Crystal; Symmetry; Case; Method; Remark; Result
trigonal Al6SSe3Te2; P3m1, No. 156; -; r2SCAN+D3(BJ); -; "elastic constant C13 8.82 GPa; elastic constant C33 31.10 GPa; elastic constant C44 8.30 GPa; Poisson's ratio (Hill average) 0.243"
orthorhombic Co4Ir2TaV3; Pmc21, No. 26; -; SevenNet-0 (machine-learned potential); -; bulk modulus 230 GPa
cubic CrFe3Te4; P-43m, No. 215; (001)-plane biaxial strain: -3%, cell clamped out of plane; PBEsol; -; "mean distance to the nearest neighbour 2.467 Å; shortest distance from Te to its first shell of neighbours 2.448 Å; longest distance from Te to its first shell of neighbours 2.568 Å"
tetragonal CuNi2PtRu4; P4mm, No. 99; -; MACE-MPA-0 (machine-learned potential); without LO-TO splitting; highest zone-center phonon 227 cm-1
orthorhombic GePu; Pnma, No. 62; biaxial ε∥ = +1%, (100) plane; HSE06; -; magnetic moment 2.91 μB/atom
monoclinic CuLa2Zn2; C2/m, No. 12; -; HISS; -; calculated band gap 0.00 eV
orthorhombic P3WY; Cmcm, No. 63; -; r²SCAN; -; "density 4.340 g/cm³; mean distance to the nearest neighbour 2.407 Å; lattice constant a 7.098 Å; lattice constant b 18.58 Å; lattice constant c 4.244 Å; mean distance from the P site to its first shell of neighbours 2.355 Å"
monoclinic AsCuSe4; C2/m, No. 12; -; r2SCAN+D4; -; density of states within about 0.2 eV of the Fermi level 0.506 states/eV per atom